C vacancy near the interface of SiO2 on 4H-SiC(11-20), 4H-SiC region, 3.8 Å from interface no. 2, 4 Si in the site's first coordination shell by r2SCAN (remark: one site in one model; a metastable level in HSE06; a nearby site is lower; a lower state of another sort isn't counted; the same calculation in HSE06 missed its lab check) → +2/+1 trap level above the valence band edge of 4H-SiC 1.03 eV